Simulation summary

Within HLE16, TaBa<sub>2</sub>CsO<sub>5</sub> (Immm) (with the lattice vectors of RbBa<sub>2</sub>TaO<sub>5</sub>) is found to have a direction-averaged optical dielectric constant of 3.763 and a direction-averaged n(0) of 1.940.

Measurements on InGaZnO4 (phase not stated) find an electronic permittivity of 3.6. IGZO (R3m) was studied in r2SCAN+D3(BJ), where its direction-averaged optical dielectric constant equals 4.080 and its direction-averaged n(0) equals 2.020.

Within AK13, FrBrCl (C2/m) (at 3 GPa) is found to have a direction-averaged optical dielectric constant of 3.323 and a direction-averaged n(0) of 1.823.

Zn4Se2STe (Cm) was studied in DFT (r2SCAN), where its direction-averaged optical dielectric constant equals 6.489 and its direction-averaged n(0) equals 2.547.